Within rev-vdW-DF2, CH₂CHCH₂ adsorbed on Si-terminated RhSi(011) (MnP type, axes b < a < c) carrying 15.2 preadsorbed Si per nm² (1.58 nm² cell) is found to have a q_ads (Bader) of -1.76 e, an adsorbate-induced work function change of -0.25 eV and an upper end of the adsorbate's harmonic vibrational spectrum of 2971 1/cm. atomic O on O-precovered Rh(211) (7.9 O/nm²) (1.78 nm² cell) was studied in rev-vdW-DF2 (remark: the layer rearranges into a higher form than its reference, and a lower one may exist), where its q_ads (Bader) equals -0.72 e, its adsorbate-induced work function change equals -0.01 eV and its upper end of the adsorbate's harmonic vibrational spectrum equals 504 1/cm. Within r2SCAN+rVV10, CoCp(CO)2 adsorbed on hydroxylated wurtzite ZnO(0001), with 5.6 bridging OH per nm² (coverage 0.92 per nm², intact) (remark: the slab has an unscreened polarization field; a bond of the surface opens) is found to have an adsorbate net charge from Bader analysis of 0.03 e and an adsorption-induced vacuum level shift of 1.12 eV. Within r2SCAN+rVV10, BuSH adsorbed on bare monoclinic HfO2(-111) (coverage 0.76 per nm², intact) is found to have an adsorbate net charge from Bader analysis of 0.04 e and an adsorption-induced vacuum level shift of -0.34 eV. CH₃CH₂I on Ru(0001) at an initial Cp coverage of 1.9 nm⁻² (1.59 nm² cell) was studied in rev-vdW-DF2, where its q_ads (Bader) equals 0.01 e, its adsorbate-induced work function change equals -0.31 eV and its upper end of the adsorbate's harmonic vibrational spectrum equals 3036 1/cm. Within rev-vdW-DF2, CH₃CH(CH₃)NC(CH₂)NC(CH₂)CH₃ on the (001) face of Al/Cu-terminated η2-CuAl in the b < c < a setting is found to have a q_ads (Bader) of -1.69 e, a Δφ on adsorption at 1.48 nm² per adsorbate of -0.43 eV and an upper end of the adsorbate's harmonic vibrational spectrum of 3171 1/cm. Al(C₂H₅)₃* on Al/Ir-terminated IrAl(110) precovered with 2.9 CH₂CHCH₂/nm² (1.02 nm² cell) was studied in rev-vdW-DF2 (remark: an adsorbed state may be short-lived; it may split as it lands), where its q_ads (Bader) equals -0.12 e, its adsorbate-induced work function change equals 0.61 eV and its upper end of the adsorbate's harmonic vibrational spectrum equals 2992 1/cm. Within rev-vdW-DF2, AlH(CH3)2 adsorbed on Al-terminated γ-TiAl(110) precovered with 17.5 Al per nm² (1.37 nm² cell) (remark: an adsorbed state may be short-lived) is found to have a q_ads (Bader) of -0.25 e, an adsorbate-induced work function change of 0.06 eV and an upper end of the adsorbate's harmonic vibrational spectrum of 2997 1/cm. Within rev-vdW-DF2, atomic I adsorbed on Si-terminated C54-TiSi2(111) precovered with 10.3 Cl per nm² (1.36 nm² cell) (remark: the surface itself rearranges; the layer rearranges into a higher form than its reference, and a lower one may exist; an adsorbed state may be short-lived; the layer has a lower arrangement that the search missed; may include a further rebuilding of the surface) is found to have a q_ads (Bader) of -0.35 e, an adsorbate-induced work function change of 0.02 eV and an upper end of the adsorbate's harmonic vibrational spectrum of 135 1/cm. C2 on Al/Ru-terminated RuAl(110) was studied in rev-vdW-DF2, where its q_ads (Bader) equals -1.67 e, its Δφ on adsorption at 1.01 nm² per adsorbate equals 0.20 eV and its upper end of the adsorbate's harmonic vibrational spectrum equals 1447 1/cm. Within rev-vdW-DF2, CH₂CH₂NH₂ on Co/Si-terminated CoSi₂(110) is found to have a q_ads (Bader) of -0.49 e, a Δφ on adsorption at 1.21 nm² per adsorbate of -0.88 eV and an upper end of the adsorbate's harmonic vibrational spectrum of 3409 1/cm. Within rev-vdW-DF2, CH₃CHCH₂* on Al/Rh-terminated RhAl(110) precovered with 5.9 Al(CH₃)/nm² (1.01 nm² cell) is found to have a q_ads (Bader) of 0.00 e, an adsorbate-induced work function change of -0.01 eV and an upper end of the adsorbate's harmonic vibrational spectrum of 3123 1/cm. Al(CH3)2 adsorbed on Al/Sc-terminated Al3Sc(111) precovered with 3.0 (Cp) per nm² (2.03 nm² cell) was studied in rev-vdW-DF2 (remark: the surface itself rearranges; may include a further rebuilding of the surface), where its q_ads (Bader) equals -0.19 e, its adsorbate-induced work function change equals 0.03 eV and its upper end of the adsorbate's harmonic vibrational spectrum equals 3063 1/cm. Ti(OiPr)4 adsorbed on bare β-Si3N4(0001) (coverage 0.67 per nm², intact) was studied in r2SCAN+rVV10 (remark: the surface is metastable, as it has a lower form), where its adsorbate net charge from Bader analysis equals -0.28 e and its adsorption-induced vacuum level shift equals -1.58 eV. adsorbed Al(C₂H₅)(CH₃) on the Al-terminated ZrAl₃(110) slab in the D0₂₃ structure was studied in rev-vdW-DF2 (remark: some starts fell apart, so it may be short-lived), where its q_ads (Bader) equals -0.13 e, its Δφ on adsorption at 1.47 nm² per adsorbate equals 0.10 eV and its upper end of the adsorbate's harmonic vibrational spectrum equals 2995 1/cm. atomic Si adsorbed on Si-terminated IrSi(011) (axes b < a < c) precovered with 12.7 Si per nm² (1.57 nm² cell) was studied in rev-vdW-DF2 (remark: the surface itself rearranges), where its q_ads (Bader) equals 0.09 e, its adsorbate-induced work function change equals -0.10 eV and its upper end of the adsorbate's harmonic vibrational spectrum equals 314 1/cm.